Calculated properties

According to DFT (r2SCAN), Bi_(Ge,Si) at the NiSi0.5Ge0.5(10-1)/Si0.5Ge0.5(111) interface (1.88×10¹⁴ per cm²) (remark: an idealized interface; this method failed its lab check) has an impurity segregation energy (interface minus bulk Si0.5Ge0.5) of -1.03 eV, an impurity segregation energy (interface minus bulk NiSi0.5Ge0.5) of -1.00 eV, a dopant energy in bulk NiSi0.5Ge0.5 relative to bulk Si0.5Ge0.5 of -0.03 eV and an electron Schottky barrier height shift, doped minus undoped of -0.05 eV. According to DFT (r2SCAN), the O-for-As or O-for-P substitution at the heterointerface of In0.5Al0.5As on (001)-oriented InP (1.43×10¹⁴ per cm²) has an impurity segregation energy (interface minus bulk InP) of -0.31 eV, an impurity segregation energy (interface minus bulk In0.5Al0.5As) of 0.46 eV and a dopant energy in bulk In0.5Al0.5As relative to bulk InP of -0.76 eV. According to DFT (r2SCAN), S_(Ge,Si) at the NiSi0.5Ge0.5(10-1)/Si0.5Ge0.5(111) interface (1.88×10¹⁴ per cm²) (remark: another sort of site lies lower; an idealized interface; this method failed its lab check) has an impurity segregation energy (interface minus bulk Si0.5Ge0.5) of -2.93 eV, an impurity segregation energy (interface minus bulk NiSi0.5Ge0.5) of -1.77 eV, a dopant energy in bulk NiSi0.5Ge0.5 relative to bulk Si0.5Ge0.5 of -1.16 eV and an electron Schottky barrier height shift, doped minus undoped of -0.11 eV. At the DFT (r2SCAN) level, Ge(001)/NiGe(212) heterointerface with Ga atoms occupying Ge sites (1.55×10¹⁴ per cm²) (remark: the contact is strongly strained; an idealized interface; this method failed its lab check) shows a segregation energy relative to bulk germanium of -0.53 eV, an impurity segregation energy (interface minus bulk NiGe) of -0.17 eV and a solute partitioning energy from germanium into NiGe of -0.36 eV. According to DFT (r2SCAN), C in place of Ge at the interface of NiGe(101) on Ge(111) (0.9×10¹⁴ per cm²) (remark: another sort of site lies lower; an idealized interface; this method failed its lab check) has a segregation energy relative to bulk germanium of -0.42 eV and an impurity segregation energy (interface minus bulk NiGe) of -0.56 eV. According to DFT (r2SCAN), O as an interstitial at the interface of ScSi(010) on Si(001) (0.42×10¹⁴ per cm²) (remark: an idealized interface; this method failed its lab check) has a segregation energy relative to bulk silicon of -1.13 eV and an impurity segregation energy (interface minus bulk ScSi) of -0.07 eV. At the DFT (r2SCAN) level, sulfur substituting for phosphorus at the Au(001)/InP(001) interface (0.72×10¹⁴ per cm²) (remark: the reference site may not be converged; an idealized interface; this method failed its lab check on Si and Ge) shows an impurity segregation energy (interface minus bulk InP) of -0.65 eV. At the hybrid DFT (HSE06) level, Bi_Si at the C54-TiSi2(311)/Si(111) interface (1.3×10¹⁴ per cm²) (remark: the contact is strongly strained; an idealized interface; the same calculation in r2SCAN failed its lab check) shows a segregation energy relative to bulk silicon of -1.11 eV, an E_interface − E_bulk(C54-TiSi2) of the dopant of -1.15 eV and a partition energy between C54-TiSi2 and Si (E in C54-TiSi2 minus E in Si) of 0.04 eV. At the hybrid DFT (HSE06) level, magnesium substituting for gallium at the Au(001)/GaAs(001) interface (1.56×10¹⁴ per cm²) (remark: an idealized interface; the same calculation in r2SCAN failed its lab check on Si and Ge) shows an impurity segregation energy (interface minus bulk GaAs) of -1.10 eV. At the hybrid DFT (HSE06) level, hydrogen interstitial at the interface between CoSi2(001) and Si(001), sevenfold structure (1.69×10¹⁴ per cm²) (remark: the contact is strongly strained; an idealized interface; the same calculation in r2SCAN failed its lab check) shows a segregation energy relative to bulk silicon of -2.14 eV, an impurity segregation energy (interface minus bulk CoSi2) of -0.96 eV and a solute partitioning energy from silicon into CoSi2 of -1.18 eV. According to DFT (r2SCAN), Li as an interstitial at the interface of GaAs on Ge(001) (0.78×10¹⁴ per cm²) has a segregation energy relative to bulk germanium of -0.09 eV and an impurity segregation energy (interface minus bulk GaAs) of -0.25 eV. At the DFT (r2SCAN) level, Be substituting for Ga at the HfN(111)/GaN(0001) interface (2.85×10¹⁴ per cm²) (remark: another sort of site lies lower; the reference site may not be converged; a lone dopant may differ; an idealized interface; this method failed its lab check on Si and Ge) shows an impurity segregation energy (interface minus bulk GaN) of -1.25 eV. At the DFT (r2SCAN) level, O as an interstitial at the interface of NiGe(212) on Ge(001) (1.55×10¹⁴ per cm²) (remark: another sort of site lies lower; the contact is strongly strained; an idealized interface; this method failed its lab check) shows a segregation energy relative to bulk germanium of -0.76 eV, an impurity segregation energy (interface minus bulk NiGe) of -1.92 eV and a solute partitioning energy from germanium into NiGe of 1.16 eV. At the DFT (r2SCAN) level, Si(111)/TiSi(001) heterointerface with C atoms occupying Si sites (0.49×10¹⁴ per cm²) (remark: another sort of site lies lower; the contact is strongly strained; an idealized interface; this method failed its lab check) shows a segregation energy relative to bulk silicon of -0.50 eV and an impurity segregation energy (interface minus bulk TiSi) of -1.61 eV. According to hybrid DFT (HSE06), Cd replacing Al, Ga or In at the interface of In0.5Al0.5As grown on (001) In0.5Ga0.5As (1.44×10¹⁴ per cm²) has an impurity segregation energy (interface minus bulk In0.5Ga0.5As) of 0.02 eV, an impurity segregation energy (interface minus bulk In0.5Al0.5As) of -0.11 eV and a dopant energy in bulk In0.5Al0.5As relative to bulk In0.5Ga0.5As of 0.13 eV. According to DFT (r2SCAN), sulfur occupying the nitrogen site at the boundary between the In0.25Ga0.75N layer and the underlying GaN(0001) (2.85×10¹⁴ per cm²) has an impurity segregation energy (interface minus bulk GaN) of -0.49 eV, an impurity segregation energy (interface minus bulk In0.25Ga0.75N) of -0.14 eV and a dopant energy in bulk In0.25Ga0.75N relative to bulk GaN of -0.35 eV.